formula & symmetry & system & method & vacancy-induced change in total magnetic moment [μB] \\
\hline
NaCl-type manganese mononitride & - & point defect V_N^0 & DFT-r2SCAN & 0.04 \\
HfPtZn & Pnma & neutral Zn vacancy & DFT-r2SCAN & 0.00 \\
mariinskite (beryllium chromite) & - & point defect V_Cr^0 & DFT-r2SCAN & 1.18 \\
cubic SRO & - & point defect V_O^0 & DFT-r2SCAN & 0.83 \\
ordered Sb2Se0.75S2.25 & P-1, no. 2 & point defect V_Sb^0 & r²SCAN+rVV10 & 1 \\
MgSc2O4 & Fd-3m & neutral O vacancy & DFT-r2SCAN & 0.00 \\
GaCdAgTe3 & Cc, no. 9 & point defect V_Ga^0 & r²SCAN+rVV10 & 1.22 \\
TaThN3 & Pnma, no. 62 & point defect V_Ta^0 & DFT-r2SCAN & 1 \\
LiLaBi2 & P4/nmm & neutral Bi vacancy & r²SCAN+rVV10 & 0.00 \\
Hf5ScN4 & C2/m, no. 12 & point defect V_N^0 & DFT-r2SCAN & 0.00 \\
InZnPd & Cmcm, no. 63 & point defect V_Zn^0 & DFT-r2SCAN & 0.00 \\
ZrCaN2 & R-3m, no. 166 & point defect V_N^0 & DFT-r2SCAN & 0.00 \\